1. copper [Fm-3m], substitutional F-S pair (both on Cu sites), 108-site supercell, 2.91 Å apart, on lattice sites 2.53 Å apart, sharing no host neighbours: r2SCAN meta-GGA minimum S-Cu distance 2.51 angstrom, off-center displacement of S 0.02 angstrom